{"formula": "MgCd4Se5", "sg": "R3m", "xc": "r2SCAN+D3(BJ)-ATM", "mh* (harmonic average over directions) [m_0]": 0.318}